When Ta$_{2}$O$_{3}$Br$_{3}$ (No. 38) is calculated with HSE06, the magnetic moment is 0.00 μB per atom. When PbBiFeTiO$_{6}$ (No. 146) is calculated with r²SCAN+U, for one domain at 0 K, the size of the longitudinal piezoelectric coefficient d along c is 24.1 pC/N. When Bi2Ti4O11 (C2/c) is calculated with r2SCAN, the formation energy is -2.75 eV per atom. When Ti$_{6}$InSb (No. 200) is calculated with r2SCAN, the density is 5.96 g/cm³, the energy above competing phases is 1 meV/atom, the cohesive energy is 4.45 eV/atom and the states at Fermi level is 0.67 per eV per atom.